Formula, System, Theory, Nearest-neighbor C-Ru distance (shortest) [Å], Bader charge on the carbon solute [e], Voronoi polyhedron volume of the C impurity [Å3]
C guest atom in an interstitial hole of the asymmetric 70° (10 -6 -4 1)/(8 -6 -2 -9) grain boundary of A3 (hcp) Ru, "site ranked 1 of 94 by stability with a machine-learned interatomic potential (1 = most stable), 0.99 solute atoms/nm²", r2SCAN, 2.03, -0.83, 9.7